crystal & case & theory & result \\
\hline
Ge(110), with one H on each top Ge atom & etch step (*Ge)(*GeH)2GeBr + H2O(g) → (*Ge)(*GeH)GeBr(OH) + *GeH2 (H2O breaking the Ge-Ge chain bond), 1.36 nm² cell & r²SCAN+rVV10 & r(Ge–O) (newly formed bond, product) 1.80 Å; r(Ge–H) (newly formed bond, product) 1.53 Å \\
α-cristobalite SiO$_{2}$(101) at a hydroxyl coverage of 4.9 nm⁻² (one OH per silanol Si) & reaction O-GeH3* + H2O → O-GeH2(OH)* + H2 (co-reactant's ligand exchange; following O-H* + Ge2H6 → O-GeH3* + GeH4; the grafted Ge is bonded to one O of the surface; GeH3 = germyl), 1.63 nm² cell & r²SCAN+rVV10 & product bond length r(Ge–O) for the newly formed bond 1.77 Å; product bond length r(H–O) for the newly formed bond 0.98 Å \\